Simulation summary

compound & case & method & result \\
\hline
gallium nitride & complex formed by a magnesium substitutional on gallium and a magnesium substitutional on gallium, charge -1, spin 1/2, about Cs symmetry, nucleus: Ga with 4 N at 1.92 to 1.97 Å, 4.53 Å from the atom with the most spin, mean of 2 alike & r²SCAN on HSE06 geometries & ⁶⁹Ga quadrupolar coupling constant C$_Q$ -8.45 MHz; integrated spin magnetization in the atom's Voronoi volume 0.001 electrons \\
monoclinic gallium oxide & carbon substitutional on oxygen, charge -1, spin 1/2, on the O site with 3 Ga at a mean 1.87 Å, about Cs symmetry, nucleus: Ga with 1 C at 1.90 Å and 5 O at 1.97 to 2.24 Å, 1.9 Å from the atom with the most spin & hybrid DFT (HSE06) & ⁶⁹Ga quadrupolar coupling constant C$_Q$ -62.4 MHz; EFG asymmetry parameter η 0.34; integrated spin magnetization in the atom's Voronoi volume 0.007 electrons; atomic s spin population ρ$_s$ (PAW sphere) -0.011 electrons; PAW-sphere p spin population of the atom -0.001 electrons; atomic d spin population ρ$_d$ (PAW sphere) 0.010 electrons \\